Computed values

Within hybrid DFT (HSE06), the Au₂GaSn₂(010) surface (Cmc2₁, #36) (6.5 Å slab) is found to have a DOS within ~0.2 eV of EF of 0.206 states/eV per atom. Within r²SCAN+rVV10+SOC, a freestanding sheet of USb₂O₆ (C2/m, #12) (2L) is found to have an electron affinity (EA) of 4.5 eV. Within PET-OMAD-S (machine-learned potential), a neutral N_S center in Sc₄SnN₂S (P-6m2, #187) (supercell size: 32 atoms, reference: pure elements) is found to have an E_f of 1.5 eV. Br substituting for Se (site 6 of 8) in a sheet of HfPt4S2Se8 (1 in 16) was studied in hybrid DFT (HSE06) (remark: doubtful), where its electron work function equals 4.9 eV. Ta₁₀CuPd (P-1, #2) was studied in DFT (LDA) (remark: doubtful: it includes the strain energy of another functional's geometry), where its ΔH_mix relative to Ta₅Cu (C2/m) and Ta₅Pd (C2/m) equals 7.046 meV/atom. Within r²SCAN+D3(BJ)-ATM, Y₃Cu₂Ga₉ (C2/m, #12) is found to have a DOS within ~0.4 eV of EF of 0.314 states/eV per atom. Within r²SCAN+D3(BJ), the Na₃LiWO₅(010) surface (P-1, #2) (11.4 Å slab) is found to have a surface energy σ of 1.1 J/m^2. the YCuIn(10-10) surface (P-62m, #189) (6.4 Å slab) was studied in HISS, where its DOS within ~0.2 eV of EF equals 0.874 states/eV per atom. Within DFT (LDA), the (100) surface of Pd3Ag8 (C2/m) (8.6 Å film) (remark: doubtful: it includes the strain energy of another functional's geometry) is found to have a surface energy σ of 1.5 J/m^2. Ga₄Si₂TeSe (I-4, #82) was studied in DFT (r2SCAN), where its bulk elastic modulus equals 60 GPa. Within r²SCAN+D4, a neutral Au_Cs center in CsAuTe (Pmma, #51) (supercell size: 24 atoms, reference: pure elements) is found to have an E_f of 3.1 eV. Within SOGGA, a Si_O center in gamma-Mg₂GeO₄ (1/32 substitution) is found to have a total spin moment ms of the cell of 1.998 μB and a largest local magnetic moment (spin contribution) of 0.517 μB. Within DFT (PBEsol), a neutral Arᵢ center in MgMoF₆ (R-3, #148) (calculated in a cell of 32 atoms) is found to have a DOS within ~0.4 eV of EF of 0.483 states/eV per atom, a spin polarization ratio near the Fermi energy of 100 %, a total spin moment ms of the cell of 8 μB and a largest local magnetic moment (spin contribution) of 1.230 μB. Within DFT (r2SCAN), a neutral Hf_Zr center (site 2 of 2) in ScHfZr₆ (P-6m2, #187) (supercell size: 24 atoms, reference: pure elements) is found to have an E_f of 0.0 eV. Within GAM, In₂MnTeO₈ (Cmmm, #65) (remark: doubtful: it includes the strain energy of another functional's geometry) is found to have a formation enthalpy of -1.1 eV/atom. Within DFT (PBEsol), a neutral Pt vacancy in TiPtSi (Pnma) (24-atom cell, from the pure elements) is found to have an E_f of 3.0 eV.